compound & space group & theory & shear modulus [GPa] & Young's modulus [GPa] \\
\hline
Ba2Ga6O11 & Pnnm & r²SCAN & 52 & 134 \\
Hf2ZrN2 & P-3c1 & r²SCAN & 132 & 330 \\
C54 TiGe$_2$ & Fddd & GGA-PBEsol & 94 & 225 \\
NdTm$_3$S$_6$ & P2$_1$/m & r²SCAN & 47 & 120 \\
ordered SrHgSe$_{0.125}$S$_{1.875}$ & P1 & r²SCAN & 8 & 21 \\
cubic LaTiO3 & Pm-3m & r²SCAN & 71 & 191 \\
Sc$_5$CN$_4$ & I4/m & r²SCAN & 139 & 338 \\
BaAg2GeTe4 & I222 & r²SCAN & 11 & 29 \\